TASK predicts that Be$_{3}$Zn$_{2}$CdSe$_{3}$Te$_{3}$ [P31m] has an orientationally averaged effective hole mass (harmonic average) of 0.392 m_0.
DFT-PBEsol gives the (0001) surface of Pt$_{2}$Au [P$\bar{3}$m1] (20.9 Å film) a vacuum work function of 6.0 eV.
DFT-PBEsol gives the (11$\bar{2}$0) surface of ordered Mg$_{0.25}$Cd$_{0.5}$Hg$_{0.25}$Te [R3m] (11.5 Å film) a surface energy per unit area of 0.3 J m-2.
DFT-r2SCAN predicts that a neutral O vacancy (V$_\text{O}$) (site 1 of 2) in LuH$_{2}$O$_{2}$Cl [P2$_{1}$/m] (24-atom cell, from the pure elements) has a defect formation energy of 4.4 eV.